Q: What does PBEsol on HSE06 geometries give for F on O's site next to F on O's site in MgO [Fm-3m] (charge +1, spin 1/2, about D2h symmetry, nucleus: Mg with 5 O at 2.04 to 2.10 Å and 1 F at 2.19 Å, 3.09 Å from the atom with the most spin, mean of 4 alike) (remark: this charge is never the stable one; the isotropic part lacks core polarization)?
A: The isotropic hyperfine constant a(²⁵Mg) is -11.2 MHz and the b(²⁵Mg) = (A∥ − a)/2 is -0.24 MHz.